DFT results

DFT (LDA) predicts that In2 N5 Sc3 (I4/mmm, tetragonal) has a bulk modulus B of 212 GPa. DFT (LDA) predicts that HgMg3Te4 (P-43m) (remark: doubtful: it includes the strain energy of another functional's geometry) has a heat of formation of -0.6 eV atom⁻¹. hybrid DFT (HSE06) gives Y3Au2CuAl3 (P-62m) (remark: doubtful: it includes the strain energy of another functional's geometry) a heat of formation of -0.8 eV atom⁻¹. DFT (LDA) gives Cu1 Ga1 Ir1 Pd1 (F-43m, cubic) a D(E) averaged from about 0.2 eV below to about 0.2 eV above EF of 0.340 states/eV per atom and an average band velocity magnitude at EF of 5.786 10⁵ m/s. PET-OMat-S (machine-learned potential) gives NiAgIn (F-43m) a Voigt–Reuss–Hill shear modulus of 17.32 GPa, an isotropic Young's modulus in the Voigt–Reuss–Hill (VRH) scheme of 48.53 GPa, an elastic constant C11 of 106.4 GPa, an elastic constant C12 of 69.66 GPa, an elastic constant C44 of 16.64 GPa and a Poisson's ratio νH in the Hill approximation of 0.401. hybrid DFT (HSE06) predicts that Ru1 Si2 Y1 Zn1 (I-4m2, tetragonal) (remark: doubtful: it includes the strain energy of another functional's geometry) has a heat of formation of -0.7 eV atom⁻¹. hybrid DFT (HSE06) gives Ca3 N3 Ta1 (Cmcm, orthorhombic) a calculated lowest direct band-gap energy E_dir of 1.217 eV. HSE06+BSE gives Hf1 O6 Sn2 (P-31m, trigonal) a 589 nm refractive index with excitonic contributions included of 2.078.